First-principles data

- hexagonal Zr$_2$TiAl$_3$(10-10) (No. 194), t$_{film}$ = 4.7 Å: PBEsol E$_{surf}$ 1.72 J m-2
- hexagonal Zr$_3$Rh$_2$PdAl$_3$(10-10) (No. 189), t$_{film}$ = 6.2 Å: HSE06 (remark: doubtful: it includes the strain energy of another functional's geometry) E$_{surf}$ 2.19 J m-2
- cubic Rh$_2$NiAl(110) (No. 225), t$_{film}$ = 10.4 Å: HISS (remark: doubtful: it includes the strain energy of another functional's geometry) E$_{surf}$ 1.54 J m-2
- trigonal Sn$_3$Ge$_4$C(11-20) (No. 156), t$_{film}$ = 10.1 Å: WC (remark: doubtful: it includes the strain energy of another functional's geometry) E$_{surf}$ 0.61 J m-2
- Ag8Al (I4/mmm), (001) surface, 8.1 Å film: r2SCAN E$_{surf}$ 1.07 J m-2
- MgRh4Zn3 (R-3m), (11-20) surface, 6.4 Å film: HSE06 (remark: doubtful: it includes the strain energy of another functional's geometry) E$_{surf}$ 1.79 J m-2
- rhombohedral Co$_2$AgCu(11-20) (No. 160), t$_{film}$ = 3.9 Å: EAM (force field) E$_{surf}$ 1.65 J m-2
- hexagonal Y$_3$RuAl$_3$Sn$_2$(10-10) (No. 189), t$_{film}$ = 6.2 Å: HSE06 (remark: doubtful: it includes the strain energy of another functional's geometry) E$_{surf}$ 1.22 J m-2
- tetragonal Mg$_2$Y$_3$Sc(101) (No. 123), t$_{film}$ = 10.4 Å: r2SCAN E$_{surf}$ 1.08 J m-2
- tetragonal NbNiSi(100) (No. 129), t$_{film}$ = 3.5 Å: PBEsol E$_{surf}$ 2.79 J m-2
- monoclinic ordered Cd$_{0.5}$Hg$_{0.5}$Se(010) (No. 8), t$_{film}$ = 10.8 Å: r2SCAN E$_{surf}$ 0.28 J m-2
- monoclinic BaAg$_2$SiS$_2$Te$_2$(100) (No. 5), t$_{film}$ = 14.2 Å: HSE12s (remark: doubtful: it includes the strain energy of another functional's geometry) E$_{surf}$ 0.16 J m-2
- tetragonal Y$_3$Te$_2$Se(110) (No. 139), t$_{film}$ = 5.9 Å: HISS (remark: doubtful: it includes the strain energy of another functional's geometry) E$_{surf}$ 0.32 J m-2
- tetragonal ScFe$_4$P$_2$(001) (No. 136), t$_{film}$ = 8.8 Å: MACE-MPA-0 (machine-learned potential) E$_{surf}$ 2.02 J m-2
- tetragonal Rb$_2$TeCl$_2$Br$_4$(101) (No. 87), t$_{film}$ = 6.1 Å: r²SCAN+D4 (remark: doubtful) E$_{surf}$ 0.11 J m-2
- rhombohedral SrNiSi$_2$(11-20) (No. 160), t$_{film}$ = 9.7 Å: PET-OMat-S (machine-learned potential) E$_{surf}$ 0.79 J m-2
- monoclinic CsCdInP$_2$(100) (No. 12), t$_{film}$ = 20.5 Å: r²SCAN+SOC E$_{surf}$ 0.29 J m-2
- La3InGe (Fmmm), (110) surface, 8.7 Å film: HISS (remark: doubtful: it includes the strain energy of another functional's geometry) E$_{surf}$ 1.09 J m-2
- monoclinic Hf$_4$Zr$_2$CN$_5$(010) (No. 12), t$_{film}$ = 4.8 Å: PET-OMat-S (machine-learned potential) E$_{surf}$ 2.61 J m-2
- orthorhombic Pd$_3$Au$_2$Al(010) (No. 65), t$_{film}$ = 6.2 Å: PBEsol E$_{surf}$ 1.67 J m-2
- monoclinic ordered PbSe$_{0.5}$Te$_{0.5}$(110) (No. 10), t$_{film}$ = 3.8 Å: WC (remark: doubtful: it includes the strain energy of another functional's geometry) E$_{surf}$ 0.57 J m-2
- Fe8Al3 (R-3m), (10-11) surface, 10.3 Å film: EAM (force field) E$_{surf}$ 1.71 J m-2
- monoclinic Au$_2$Pd$_3$Sn$_2$(001) (No. 12), t$_{film}$ = 13.1 Å: PET-OMAD-S (machine-learned potential) E$_{surf}$ 0.98 J m-2
- trigonal Pt$_3$Ag$_2$(10-11) (No. 164), t$_{film}$ = 9.4 Å: HSE06 (remark: doubtful: it includes the strain energy of another functional's geometry) E$_{surf}$ 1.42 J m-2